Calculated properties

When the band of the C-C stretch of CH3 bonded to C (mixed with the skeletal bend at C bonded to three C and Hf; 2 modes per cell) at the reacting site after the step O-H* + Hf(MeCp)2Me(OMe) → O-Hf(MeCp)2Me* + MeOH on low-cristobalite SiO₂(101) (single-silanol coverage: 4.9 nm⁻²) (1.6 nm² cell) is calculated with rev-vdW-DF2 (remark: not checked against measurements; the product may have lower forms), the out-of-plane IR intensity per cell is 1.4 km/mol.
When the Ti_Hf–Oᵢ center in monoclinic HfO₂ (charge +1, spin 1/2, about C1 symmetry, nucleus: Hf with 8 O at 2.04 to 2.75 Å, 2.75 Å from the atom with the most spin) is calculated with HSE06 (remark: the isotropic part lacks core polarization), the Hf-177 isotropic HFCC is 3.22 MHz and the axial part (A∥ − A_iso)/2 of the ¹⁷⁷Hf hyperfine tensor is 1.52 MHz.
When aqueous-phase scission of the zirconium–oxygen bond in Zr(OH)₃-OZr(OH)₃ (a molecular model for ZrO₂) by the OH⁻ ion (3 further explicit waters, etchant at 1 mol/L, hydrolysis) is calculated with ωB97M-V/SMD//B3LYP-D4 (remark: this method missed its lab check; the metal has fewer neighbors than in many solids, so may react far more easily than its film; the metal may hold too few waters; ωB97M-V's barriers on metals are below measured ones; forms with a further bridge, which can be much lower, were left out), the electronic part (gas phase) of the Gibbs activation barrier at 25 °C is 20.9 kJ/mol, the solvation part of ΔG_act (continuum model, T = 25 °C) is 20.1 kJ/mol, the thermal contribution to the activation enthalpy (excluding zero-point energy) at 25 °C is -3.4 kJ/mol and the −TΔS‡ at 25 °C is 6.7 kJ/mol.
We ran DD-r²SCAN on the N_Te–Hᵢ center in zinc blende ZnTe (in its lowest form at each charge) (remark: not checked against measurements) and found that its relaxation volume of the defect with charge 0 is -22.0 Å^3, its dE_f/dε for biaxial strain in the (001) plane, tension positive, q = 0 is 64 meV/%, its strain derivative of the defect formation energy for uniaxial stress along [110] (tensile strain positive), charge state 0, minimum over defect orientations is 7 meV/% and its rate of change of the formation energy with uniaxial-stress tensile strain along [110], q = 0, highest value over orientations is 56 meV/%.
We ran r²SCAN+rVV10 on MoO₂Cl₂ on F/H-terminated AlN(10-10) (one F atop every surface Al, one H atop every surface N) (coverage 1.08 per nm², intact) and found that its shortest adsorbate–surface Mo–F distance is 2.43 angstrom, its min. d(H···Cl), H-bond with surface N-H as the donor is 2.46 angstrom, its largest Mo-Cl bond length change, adsorbed minus free molecule is 0.102 angstrom and its largest Mo-O bond length change, adsorbed minus free molecule is -0.007 angstrom.
We ran one-shot HSE06 on r²SCAN+rVV10 orbitals and geometries on a free-standing (001) slab of polar orthorhombic (Pca21) Hf₀.₅Zr₀.₅O₂ with 6 cation layers (polar axis c, Hf and Zr in alternate planes, at +1.5% biaxial strain, with 1 × (OH⁻ added on the positive face and H⁺ added on the negative face) per 27 Å² cell) (remark: not checked against measurements; rough, as the bare film leaves this phase) and found that its ΔE per surface charge pair added by H₂O uptake, vs. the bare slab (negative if favorable) is -0.544 eV.
We ran r²SCAN on HSE06 geometries on Ba on Zr's site in monoclinic ZrO2 (P21/c) (charge -1, spin 1/2, about C1 symmetry, nucleus: Ba with 8 O at 2.39 to 3.28 Å, part of the defect, 4.45 Å from the atom with the most spin) (remark: this charge is never the stable one) and found that its ¹³⁷Ba quadrupole coupling constant C_Q is -116 MHz and its net spin within the atom's Voronoi cell is 0.024 electrons.
When the reaction Ru(Me-amd)2(CO)2* → Ru(Me-amd)2(CO)* + CO* on Ru(0001) precovered with 5.0 H per nm² (1.59 nm² cell, Me-amd: N,N'-dimethylacetamidinate) is calculated with RPBE//rev-vdW-DF2 (remark: the search may have missed a lower arrangement of the layer), the barrier height from the adsorbed reactant to the transition state is 0.26 eV and the transition-state energy referenced to the vapor-phase reactant is -0.25 eV.
We ran r²SCAN+rVV10 on the etch step *GaF + *NH + HCl(g) → *GaF-Cl + *NH-H (HCl splitting its H-Cl bond over GaF and NH) on (10-10) face of GaN with one F adsorbed on each topmost Ga site and one H on each topmost N site (0.99 nm² cell) (remark: charges from the smooth valence density) and found that its Bader charge on the reacting Ga in the TS is 1.76 e, its Bader charge on the reacting N in the TS is -1.57 e, its Bader charge on the reacting Cl in the TS is -0.54 e and its Bader charge on the reacting H in the TS is 0.45 e.
We ran PBEsol on the band of the bend of CH bonded to two C and Hf (mixed with the C-C stretch of CH bonded to two C and Hf; the 4th highest in wavenumber of 6 such; 2 modes per cell) at the reacting site after the step Si-H* + Hf(MeCp)2Me(OMe) → Si-Hf(MeCp)2(OMe)* + CH4 on H-saturated Si(100)-2×1 (two H per dimer, one on each Si) (1.2 nm² cell) (remark: not checked against measurements; the product may have lower forms; rough, from few k-points) and found that its IR intensity per cell summed over both in-plane directions is 17 km/mol.
We ran transition-state theory on rev-vdW-DF2//r²SCAN+rVV10 on the reaction ZrCl4 → ZrCl3* + Cl* (dissociative adsorption) on bare wurtzite ZnO(10-10) (1.34 nm² cell) (remark: r2SCAN+rVV10 missed its lab check on barriers) and found that its log10 surface reaction rate constant (s⁻¹, from the adsorbed state, 100 °C) is 8.0, its log10 surface reaction rate constant (s⁻¹, from the adsorbed state, 200 °C) is 9.0, its log10 surface reaction rate constant (s⁻¹, from the adsorbed state, 300 °C) is 9.7 and its log10 surface reaction rate constant (s⁻¹, from the adsorbed state, 400 °C) is 10.2.
We ran r²SCAN+rVV10 with HSE06 band edges on the point defect Ag_Ga in zinc blende GaSb (F-43m) (with the pure elements as reservoirs) (remark: an unsure finite-size correction; not checked against measurements) and found that its defect formation energy with E_F halfway between the VBM and CBM is 1.55 eV and its energetically most favorable charge state, Fermi level halfway between VBM and CBM is -2 e.